When VSb3S6 (C2/m) is calculated with r2SCAN+rVV10 (remark: the magnetic order is undecided), the net spin moment is 0.20 Bohr magnetons per atom.
We ran r2SCAN on BaCuZnF7 (P21/m) and found that its net spin moment is 0.00 Bohr magnetons per atom.